Simulation summary

Calculations on the gas-phase dissociative ionization e⁻ + YCl2(OiPr) → YCl(OiPr) + Cl⁺ + 2 e⁻ with PBE0-D3(BJ)//ωB97X-D3(BJ) (remark: not checked against measurements) yield an Eth (thermochemical, 0 K) of 18.18 eV.
With LAK on r2SCAN geometries, we obtain for a Zn atom (bonded to 4 O; 2.47 Å from the defect) at interstitial H (charge +1; as a hydroxyl; nearest metals Ga at 2.4 Å, Zn at 2.5 Å, Zn at 2.6 Å, In at 2.9 Å and Zn at 2.9 Å) in a-InGaZnO4 (cooling rate 270 K/ps) (remark: such values missed their lab check; a learned potential made the glass; includes a lasting rearrangement of the glass) a QCC C_Q for Zn-67 of -17.2 MHz.
With rev-vdW-DF2, we obtain for Ru(cymene)(chd) adsorbed on Ru(0001) precovered with 5.7 NH per nm² (1.59 nm² cell, chd: 1,3-cyclohexadiene, cymene: p-cymene) a Bader net charge Q_ads of -0.02 e, a change in surface work function after adsorption of -0.14 eV and a largest harmonic frequency of the adsorbed species of 3089 cm-1.
With r2SCAN+rVV10 with HSE06 band edges, we obtain for interstitial Ta (Ta_i) in 2H-tungsten(IV) selenide in P6_3/mmc (remark: a lower state may be missing; spin-orbit coupling matters here, and is left out; less sure for a partly filled d or f shell) a (2+/0) defect level above the top of the valence band of 1.03 eV and a (2+/0) defect level below the bottom of the conduction band of 0.47 eV.
With vdW-DF2, we obtain for SiH2(NMe2)2 adsorbed on bare CoSi2(111), ending in a Si-Co-Si trilayer (coverage 0.91 per nm², intact) (remark: not checked against measurements; partly dissociated, with a bond stretched by over 18%) an adsorption energy (negative if bound) of -0.79 eV.
With r2SCAN, we obtain for an O atom (bonded to 2 In and 2 Zn; 2.83 Å from the defect) at an O vacancy (charge 0; the missing O was bonded to 1 In and 3 Zn; nearest metals Zn at 1.7 Å, In at 1.9 Å, Zn at 2.1 Å, Zn at 2.4 Å and Zn at 3.2 Å) in amorphous indium zinc oxide with an atomic In:Zn ratio of 1:3 (remark: not checked against measurements; a learned potential made the glass; it may ionize in a larger cell; with the core hole its sign may differ) a ΔEB(O 1s, initial state) with respect to the pristine-film O average of 0.09 eV and an initial-state ΔBE(O 1s) vs. the same atom without the defect of 0.01 eV.
Calculations on the gas-phase abstraction Ga(C2H5)3 + H → Ga(C2H4)(C2H5)2 + H2 with transition-state theory with Eckart tunneling on ωB97M-V//ωB97X-D3(BJ) yield a log₁₀ of the rate coefficient in cm³ molecule⁻¹ s⁻¹ at 100 °C in the high-pressure limit of -14.1, a log₁₀ of the rate coefficient in cm³ molecule⁻¹ s⁻¹ at 200 °C in the high-pressure limit of -13.4, a log₁₀ of the rate coefficient in cm³ molecule⁻¹ s⁻¹ at 300 °C in the high-pressure limit of -13.0 and a log₁₀ of the rate coefficient in cm³ molecule⁻¹ s⁻¹ at 400 °C in the high-pressure limit of -12.6.
Calculations on the gas-phase ion-pair formation e⁻ + MoH(CO)2 → MoH(CO)⁻ + CO⁺ + e⁻ with B2GP-PLYP-D3(BJ)//ωB97X-D3(BJ) (remark: not checked against measurements; a ground state's spin is unsure; spin-contaminated) yield an Eth (thermochemical, 0 K) of 15.20 eV.
With HSE06-D3//r2SCAN+rVV10, we obtain for H2 adsorption on Si(100)-2×1 with a single Cl on each atom of every dimer (coverage 0.85 per nm², intact) (remark: not checked against measurements) an adsorption energy (negative if bound) of -0.06 eV.
Calculations on SiHCl2* → SiHCl* + Cl* on Mo(321) with optB88-vdW//rev-vdW-DF2 (remark: the same calculation in rev-vdW-DF2 missed its lab check) yield a forward activation barrier from the adsorbed reactant of 0.04 eV.
Calculations on an isolated pair of neutral Cl and Y atoms (lowest electronic state found, relative to the separate atoms) with scalar-relativistic r2SCAN (remark: not checked against measurements) yield an interaction energy at a separation of 1.8 Å of 0.105 eV, an interaction energy at a separation of 2 Å of -3.451 eV and an interaction energy at a separation of 2.2 Å of -4.821 eV.
Calculations on gaseous Al(N(CH3)2)3 (10 Pa in 100 Pa of N2) with unimolecular rate theory on ωB97M-V//PBE0-D3(BJ) (remark: this method missed its lab check on main-group rates; the vapour is mostly oligomers, which may decompose faster; faster routes may be missing) yield a log10 of the total one-step unimolecular decomposition rate by way of monomers in s⁻¹ (100 °C) of -18.9, a log10 of the total one-step unimolecular decomposition rate by way of monomers in s⁻¹ (200 °C) of -10.5, a log10 of the total one-step unimolecular decomposition rate by way of monomers in s⁻¹ (300 °C) of -5.0, a log10 of the total one-step unimolecular decomposition rate by way of monomers in s⁻¹ (400 °C) of -1.2 and a temperature at which the total one-step unimolecular decomposition rate by way of monomers reaches 0.01 s⁻¹ of 375 °C.
Calculations on an O vacancy near the interface of HfO2 on GaN(0001) (2.5 Å into the amorphous HfO2 from interface 1, the Ga face, (0001), of GaN against HfO2, at a site bonded to 3 Hf) with HSE06 (remark: one site in one model; one charge is only metastable; a lower structure may be missing; this method missed its lab check) yield a Fermi level position above the GaN VBM where the stable charge state changes between +2 and +1 of 3.77 eV, an energy from the +2/+1 defect transition level up to the GaN CBM of -0.56 eV, a (+2/+1) charge transition level above the a-HfO2 VBM of 4.70 eV and a (+2/+1) charge transition level below the CBM of amorphous HfO2 of 0.86 eV.
Calculations on one HCl molecule in non-crystalline SiCN hydrogenated to 21 at.% H (cell formula Si46N32C26H28) with transition-state theory on rev-vdW-DF2 on r2SCAN+rVV10 geometries (remark: not checked against measurements; the glass is a bond-switching model; may hold only below about 10^2 Pa; for the intact gas, which may also react with the glass; may be too low, as a cell with no path isn't counted; uncertain by an order of magnitude or more; a real film may be far more permeable) yield a log10 of the permeability in mol/(m s Pa) (dilute gas, 25 °C, median from one cell) of -31.1.
With r2SCAN+rVV10 with HSE06 band edges, we obtain for Re on In's site in zinc-blende InP in F-43m (remark: spin-orbit coupling matters here, and is left out; less sure for a partly filled d or f shell) a (+/0) defect level above the top of the valence band of 0.55 eV and a (+/0) defect level below the bottom of the conduction band of 0.87 eV.
Calculations on P on Ge's site next to a vacancy of Si in zinc-blende SiGe in F-43m (an ordered alloy, charge -2, spin 1/2, about Cs symmetry, nucleus: Ge with 3 Si at 2.42 to 2.47 Å, with the most spin, mean of 2 alike) with HSE06 yield a net unpaired spin inside the atomic Voronoi polyhedron of 0.207 electrons, a l = 0 projected spin population in the atom's PAW sphere of 0.059 electrons and a spin-up minus spin-down p occupation in the atom's PAW sphere of 0.079 electrons.
With a collision-limit estimate on ωB97M-V//PBE0-D3(BJ), we obtain for the gas-phase reaction Cu(iPr-amd) → Cu + iPr-amd (iPr-amd: N,N'-diisopropylacetamidinato) (remark: not checked against measurements) a common logarithm of an upper bound on the high-pressure-limit rate constant in s⁻¹ at 200 °C of -12.8, a common logarithm of an upper bound on the high-pressure-limit rate constant in s⁻¹ at 300 °C of -7.6 and a common logarithm of an upper bound on the high-pressure-limit rate constant in s⁻¹ at 400 °C of -4.0.
With transition-state theory on optB88-vdW//r2SCAN+rVV10, we obtain for the reaction Ta(NMe2)5 → Ta(NMe2)4* + NMe2* (Ta(NMe2)5 = pentakis(dimethylamido)tantalum) at a full inhibitor layer of acetic acid (bound by AcOH → C2H3O2* + ½ H2; 7.4 per nm²) on bare W(110) (1.48 nm² cell, gas at 10 Pa) (remark: not checked against measurements; a surface atom is drawn up, over an unknown barrier; from a constrained structure, not a true saddle; the inhibitors move aside, over an unknown barrier; with estimated vibrations) an Arrhenius activation energy of the reaction from the adsorbed state at 250 °C of 7.36 eV, a log10 of the surface reaction rate constant relative to the adsorbed state, k in s⁻¹, T = 250 °C of -61.3 and a log10 of the reaction probability at 250 °C of -74.0.
Calculations on the reaction H(g) + H* → H2(g) (abstraction by a radical) at a surface Si atom on 4H-SiC(11-20) covered with H (1.07 nm² cell) with RPBE//r2SCAN+rVV10 (remark: r2SCAN+rVV10 missed its lab check on barriers; no saddle was found) yield an overall reaction barrier, maximum energy rise from any state to a subsequent state, including product desorption of 0.00 eV.
Calculations on BuNH2 adsorbed on hydroxylated α-Al2O3(0001), with 15.3 bridging OH per nm² (coverage 0.73 per nm², intact) with r2SCAN+rVV10 yield a smallest H-acceptor separation among surface-donated O-H···N hydrogen bonds of 1.90 Å.
Calculations on the reaction P (adatom) + Si (top layer) → P (top layer) + Si (adatom) (an adatom's exchange into the top layer) on clean Si0.75Ge0.25(001)-(2×1) strained to Si (−1.0%) (2.36 nm² cell) with transition-state theory on r2SCAN+rVV10 (remark: not checked against measurements; one random arrangement of the alloy) yield a log10 of the rate constant in s⁻¹ at 400 °C of 4.4, a log10 of the rate constant in s⁻¹ at 600 °C of 6.5, a log10 of the rate constant in s⁻¹ at 800 °C of 7.8 and a log10 of the rate constant in s⁻¹ at 1000 °C of 8.7.
Calculations on monoclinic P21/c ZrO2 doped with 6.25% Ge on the cation sites (clamped to the polar phase's (001) plane at 0% biaxial strain, in its own lowest orientation, one quasi-random Zr30Ge2O64 cell) with LDA (remark: not checked against measurements) yield a mean strain-clamped static permittivity, electronic plus ionic of 19.8, a static permittivity normal to the film at fixed strain, with its long axis along the film's normal and its twofold axis in the film's plane of 16.4, a one third of the trace of the optical dielectric tensor of 5.30, a smallest principal static relative permittivity, strain-clamped of 16.3, an intermediate principal clamped static permittivity ε^S of 21.1 and a highest principal static relative permittivity at constant strain of 22.0.
With scalar-relativistic r2SCAN, we obtain for the Nb–Re pair (neutral atoms, isolated) (lowest electronic state found, the interaction energy over the bare nuclei's repulsion) (remark: not checked against measurements; lacks spin-orbit coupling, which matters here) a screening function at r = 1.1 Å of 0.00321, a screening function at r = 1.2 Å of 0.00205, a screening function at r = 1.3 Å of 0.00126, a screening function at r = 1.4 Å of 0.000715, a screening function at r = 1.5 Å of 0.000348 and a screening function at r = 1.6 Å of 0.000109.
Calculations on a free-standing (001) film of 6 cation layers cut from polar orthorhombic (Pca21) Hf0.5Zr0.5O2 (polar axis c, Hf and Zr in alternate planes, with 2 × (O replaced by NH) on each face per 26 Å² cell, faces named by its polarization as cut) with r2SCAN+rVV10 (remark: not checked against measurements; the film left that phase as it relaxed, and what it became depends on the search) yield an interlayer spacing between cation layers 1 and 2 (numbered from the positively polarized surface) of 2.543 Å, an interlayer spacing between cation layers 2 and 3 (numbered from the positively polarized surface) of 2.634 Å, an interlayer spacing between cation layers 3 and 4 (numbered from the positively polarized surface) of 2.623 Å, an interlayer spacing between cation layers 4 and 5 (numbered from the positively polarized surface) of 2.634 Å and an interlayer spacing between cation layers 5 and 6 (numbered from the positively polarized surface) of 2.544 Å.
Calculations on a Si-site vacancy (V_Si) in lutetium monosilicide (LuSi) in Cmcm with RPBE + transition-state theory with r2SCAN vibrations (remark: the same calculation in r2SCAN missed its lab check on diffusion in compounds; a lower path may exist) yield a log10(D_defect,b / cm² s⁻¹) at 300 °C of -33.8.
Calculations on a surface O atom (bonded to Zn, and to Mo of the adsorbate; 0.6 Å above the adsorbate-free surface's top heavy atom) beside the adsorbed product of the step O-H* + MoO2Cl2 → O-MoO2Cl* + HCl on hydroxylated w-ZnO(0001) with a bridging OH coverage of 5.6 nm⁻² (coverage 0.92 per nm²) with PBEsol ΔSCF on r2SCAN+rVV10 geometries (remark: its lab check passed, but had no case like this; the slab has an unscreened polarization field; the slab's own field lowers the top's lines by roughly 0.2 eV against the substrate's; the product may have lower forms) yield a BE(O 1s) relative to E_vac of the surface prior to adsorption (single-line experimental calibration) of 533.74 eV and an O 1s CLS relative to the substrate component of 0.22 eV.
With r2SCAN+rVV10//rev-vdW-DF2, we obtain for AlHCl2* → AlHCl* + Cl* on Rh(111) (remark: this method puts whole depositions too far uphill; a bond is so stretched that an adsorbate may be little more than its pieces; the slab's lower magnetic state isn't used) a ΔrE for separately adsorbed species of -0.23 eV.
With r2SCAN, we obtain for an In atom (bonded to 6 O; to 5 O without the defect; 3.93 Å from the defect) at an O vacancy holding one H (charge -1; as H on metal; the missing O was bonded to 1 In, 1 Ga and 1 Zn; nearest metals Zn at 1.8 Å, In at 1.8 Å, In at 2.8 Å, In at 2.9 Å and Ga at 3.1 Å) in amorphous In-Ga-Zn oxide (In:Ga:Zn = 4:2:3) (remark: not checked against measurements; a learned potential made the glass; metals trap two of the electrons, and in HSE06 such forms are almost never as stable as charge +1; without the cell's charged background, about 0.2 eV higher per unit of positive charge; with the core hole its sign may differ) a ΔEB(In 1s, initial state) with respect to the pristine-film In average of -0.55 eV and an initial-state ΔBE(In 1s) vs. the same atom without the defect of -0.53 eV.
Calculations on the aqueous conversion of [Mg(HO2)(H2O)5]⁺ (octahedral, singlet, ligand bound by 1 O, protonated at O) to [Mg(HO2)(H2O)4]⁺ (octahedral, singlet, ligand bound by 1 O and 1 OH, protonated at coordinated O) (balanced by liquid water; ligand, in any protonation state: peroxide) with PBE0-D3(BJ)/SMD//B3LYP-D4 with no outer waters (remark: not checked against measurements) yield a standard Gibbs free energy change at 25 °C of 2.8 kJ mol⁻¹.
With HSE06 on r2SCAN geometries, we obtain for an O atom (neighbours Zn at 1.90 Å (which has 3 O), In at 2.07 Å (5 O), In at 2.07 Å (4 O); 3.07 Å from the defect) at an O vacancy (charge +1; the missing O was bonded to 1 In and 3 Zn; nearest metals Zn at 1.6 Å, Zn at 1.9 Å, In at 2.5 Å, Zn at 3.2 Å and Zn at 3.5 Å) in amorphous In-Ga-Zn-O (In:Ga:Zn = 2:1:2) (remark: not checked against measurements; a learned potential made the glass; this form is never the stable one in HSE06) a one-third of the trace of the ¹⁷O hyperfine tensor of -27.1 MHz, a principal ¹⁷O hyperfine coupling constant of smallest magnitude of -20.7 MHz, a ¹⁷O hyperfine tensor eigenvalue of second-largest magnitude of -21.1 MHz and a ¹⁷O hyperfine tensor eigenvalue of greatest magnitude of -39.5 MHz.
With r2SCAN+rVV10, we obtain for t-Hf0.5Zr0.5O2:Yb (P42/nmc) with 6.25% Yb on the cation sublattice and 1.56% charge-compensating V_O on the O sublattice (stress-free, one quasi-random Hf15Zr15Yb2O63 cell) a theoretical density of 8.414 g/cc and an effective polar-mode frequency of 202 cm-1.
Calculations on the aqueous cleavage of the Y-O bond of Y(OH)2(H2O)-OY(OH)2(H2O) (a cluster model of Y2O3) by water (3 further explicit waters, in pure water, hydrolysis) with ωB97M-V/SMD//B3LYP-D4 (remark: this method missed its lab check; the change with temperature is unreliable; rough, as its top isn't a saddle; the metal has fewer neighbors than in many solids, so may react far more easily than its film; the metal may hold too few waters; ωB97M-V's barriers on metals are below measured ones; forms with a further bridge, which can be much lower, were left out) yield a free energy of activation ΔG_act (80 °C, max. rise from reactants or any prior minimum) of 39.1 kJ mol⁻¹, a log10 of the Eyring rate constant per bond (s⁻¹) in pure water at 80 °C of 7.1, a free energy of activation ΔG_act (160 °C, max. rise from reactants or any prior minimum) of 39.7 kJ mol⁻¹ and a log10 of the Eyring rate constant per bond (s⁻¹) in pure water at 160 °C of 8.2.